formula  case  functional  remark  result
gaseous TiCl3(dmae)  name: trichloro(2-dimethylaminoethoxo)titanium  r2SCAN-D4//ωB97X-D3(BJ)  not checked against measurements  vertical ionization energy 9.48 eV; adiabatic ionization energy (the cation is rearranged) 7.91 eV; vertical electron affinity 1.13 eV; adiabatic electron affinity 1.71 eV; anion vertical detachment energy 2.05 eV
gaseous Ti(NEt2)4  name: tetrakis(diethylamido)titanium  r2SCAN-D4//ωB97X-D3(BJ)  not checked against measurements  vertical ionization energy 6.49 eV; adiabatic ionization energy 6.35 eV; adiabatic electron affinity 0.30 eV; anion vertical detachment energy 0.64 eV